DFT results

At the r2SCAN+rVV10 with HSE06 band edges level, a bilayer with PtSTe on top of Mo0.75W0.25S2 shows a CBM of the top layer relative to the bottom layer of 0.257 eV.
According to r2SCAN+rVV10, an I4/mmm MoSi2(001)/Ibam Ba2ZnBi2(010) junction (remark: this method failed a lab check: work of separation) has a separation work of 1.10 J/m².
At the r2SCAN with HSE06 band edges level, a NbB contact to ZnO(000-1) (remark: this method failed its lab check) shows an n-type Schottky barrier of 0.08 eV and a p-type Schottky barrier of 2.42 eV.
At the r2SCAN+rVV10 with HSE06 band edges level, Cmce BaB2Se6(001) deposited on R-3m KErS2(10-14) (remark: 4f levels left out) shows a VBM of the film relative to the substrate of -0.31 eV and a CBM of the film relative to the substrate of -0.92 eV.
According to r2SCAN, a crystalline Nb3TaC4/a-ZrO2 stack, with 2 O/nm² at the interface (remark: a learned potential made the glass; this method failed its lab check) has an effective metal work function of 4.556 eV.
At the r2SCAN level, S in place of N at the interface of Pt(001) on GaN(0001) (0.71×10¹⁴ per cm²) (remark: an idealized interface; this method failed its lab check on Si and Ge) shows a Δφ_Bn, doped minus clean interface of -0.09 eV.
According to r2SCAN+rVV10, an I4/mmm Y2BiO2(101)/Ia-3 Y2O3(110) junction (remark: this method failed a lab check: work of separation) has a separation work of 1.76 J/m².
According to HSE06 with r2SCAN's spin-orbit shift, a bilayer with WSeTe on top of PtSe2 has a calculated band gap of the bottom layer of 1.741 eV and a calculated band gap of the top layer of 1.493 eV.